First-principles data

Q: What does r²SCAN give for NdNiGe$_{2}$ (Cmcm, no. 63)?
A: The modulus of rigidity is 55 GPa and the modulus of elasticity is 140 GPa.

Task: estimate the r²SCAN result for europium(II) carbonate (Pnma, no. 62) (remark: the magnetic order is undecided).
Answer: maximum magnetic moment on an individual atom 6.77 μB, magnetic polarization J 1.28 T and ferromagnetic stabilization energy relative to the lowest competing magnetic order 2 meV per magnetic atom

Task: estimate the r²SCAN+rVV10 result for SrLa$_{5}$Bi$_{6}$ (C2/m, no. 12).
Answer: ρ 7.67 g/cm^3, ΔE vs. competing phases 32 meV/atom, cohesive energy 4.42 eV per atom and N(E$_{F}$) 0.39 per eV per atom

Measurements on Bi (R-3m) find a Grüneisen parameter of 1.11 (thermodynamic) and a linear thermal expansion coefficient of 13.4 10⁻⁶/K (hexagonal, 273 to 373 K).
Q: What does r²SCAN+rVV10, quasi-harmonic to first order give for bismuth-I?
A: The r²SCAN mean coefficient of linear thermal expansion (CLTE) between 300 and 1000 K is 12.4 ppm/°C, the constant-volume thermal pressure coefficient at 300 K from the r2SCAN functional is 1.14 MPa/K, the r2SCAN-calculated mean Grüneisen constant at 300 K is 0.98 and the mean linear thermal expansion coefficient at 300 K from r2SCAN is 12.4 ppm/°C.